DFT (r2SCAN) gives the neutral point defect Bi_Se in Bi₃Se₃O (P6₃/m) (28-atom cell) (remark: doubtful) a DOS within ~0.4 eV of EF of 0.270 states/eV per atom. SG4 predicts that Pt₂Si₃(10-10) (P6₃/mmc) (6.8 Å film) has a DOS within ~0.2 eV of EF of 0.580 states/eV per atom.